Simulation summary

With r²SCAN, we obtain for CdAu2SiS4 [Pmn21, no. 31] (with the lattice vectors of Au2ZnSiS4) a mean nearest-neighbor separation of 2.233 Å and a mean distance between the cadmium site and the 4 closest atoms of 2.589 Å.
With r²SCAN, we obtain for the copper indium gallium sulfide Cu2InGaS4 [I-4, no. 82] (with the lattice vectors of Cu2InGaSe4) a mean nearest-neighbor separation of 2.433 Å and a mean distance between the sulfur site and the 4 closest atoms of 2.471 Å.
With r²SCAN, we obtain for Hg2MgSeTe2 [P3m1, no. 156] (with the lattice vectors of CdHg2SeTe2) a mean nearest-neighbor separation of 2.753 Å and a mean distance between the magnesium site and the 4 closest atoms of 2.798 Å.
Calculations on fcc Ir (-2.25% uniaxial deformation along [111], cell otherwise fixed) with r²SCAN yield a mean nearest-neighbor separation of 2.678 Å, a min. Ir–1NN distance of 2.678 Å and a longest Ir bond length in the first coordination shell of 2.719 Å.